{"formula": "SiGeC14", "sg": "Imm2", "case": "+0.75% biaxial strain in the (100) plane", "xc": "GFN1-xTB (tight binding)", "E_strain [meV per atom]": 2.148, "mean in-plane stress σ∥ (positive = tensile) [GPa]": 6.383}
{"formula": "BiPd", "sg": "Cmc21", "case": "+1.5% uniaxial strain along [100]", "xc": "SevenNet-0 (machine-learned potential)", "E_strain [meV per atom]": 0.428, "longitudinal stress in uniaxial tension (+) or compression (−) [GPa]": 0.404}
{"formula": "wurtzite BeTe", "sg": "P63mc", "case": "-2.25% biaxial strain in the (0001) plane", "xc": "GFN1-xTB (tight binding)", "E_strain [meV per atom]": 15.07, "mean in-plane stress σ∥ (positive = tensile) [GPa]": -5.200}
{"formula": "Ni3Cu2Al5", "sg": "P4/mmm", "case": "-3% uniaxial strain along [110]", "xc": "PBEsol", "remark": "doubtful", "E_strain [meV per atom]": 6.524}
{"formula": "Y2C2N4O", "sg": "C2/c", "case": "+1% biaxial strain in the (001) plane", "xc": "MACE-MPA-0 (machine-learned potential)", "E_strain [meV per atom]": 1.645, "mean in-plane stress σ∥ (positive = tensile) [GPa]": 2.058}
{"formula": "YLaSiGeO7", "sg": "P1", "case": "+3.6% biaxial strain in the (010) plane", "xc": "PBEsol", "E_strain [meV per atom]": 18.50, "mean in-plane stress σ∥ (positive = tensile) [GPa]": 5.644}
{"formula": "Li2HfO3", "sg": "C2/m", "case": "+3% biaxial strain in the (001) plane", "xc": "PBEsol", "E_strain [meV per atom]": 18.16, "mean in-plane stress σ∥ (positive = tensile) [GPa]": 8.538}
{"formula": "InGa5P6", "sg": "Cm", "case": "+2.4% shear strain between [100] and [001]", "xc": "PBE", "E_strain [meV per atom]": 1.487, "shearing stress [GPa]": 0.916}
{"formula": "Ga5AlN6", "sg": "P3m1", "case": "+1.2% biaxial strain in the (0001) plane", "xc": "MACE-MPA-0 (machine-learned potential)", "E_strain [meV per atom]": 4.038, "mean in-plane stress σ∥ (positive = tensile) [GPa]": 4.610}
{"formula": "Hf2ZrTiSi4", "sg": "Pm", "case": "+0.75% biaxial strain in the (100) plane", "xc": "PET-OMAD-S (machine-learned potential)", "E_strain [meV per atom]": 1.746, "mean in-plane stress σ∥ (positive = tensile) [GPa]": 2.239}
{"formula": "Pb8S2Se3Te3", "sg": "Pmm2", "case": "+2% uniaxial strain along [001]", "xc": "LDA", "E_strain [meV per atom]": 2.565, "longitudinal stress in uniaxial tension (+) or compression (−) [GPa]": 1.335}
{"formula": "Fe3PtPdNi", "sg": "Amm2", "case": "+0.8% uniaxial strain along [100]", "xc": "SevenNet-0 (machine-learned potential)", "E_strain [meV per atom]": 0.381, "longitudinal stress in uniaxial tension (+) or compression (−) [GPa]": 1.147}